- amorphous InGaZnO4, O atom (bonded to 1 In, 1 Ga and 2 Zn; 3.97 Å from the defect) at interstitial H (charge -1; as a hydroxyl; nearest metals Zn at 2.3 Å, Ga at 2.4 Å, Zn at 2.6 Å, Ga at 2.7 Å and Zn at 2.7 Å): DFT (r2SCAN) (remark: such values missed their lab check; a learned potential made the glass; the structure isn't a minimum in HSE06; it may ionize in a larger cell; metals trap two of the electrons, and in HSE06 such forms are almost never as stable as charge +1; includes a lasting rearrangement of the glass; the sign means little, as η is near 1) C_Q (e²qQ/h) of ¹⁷O -2.39 MHz, electric field gradient asymmetry parameter 0.97